Calculated properties

## Y2NiAu3Al4 intermetallic in P-4m2
r2SCAN results
states at the Fermi level: 0.48 per eV per atom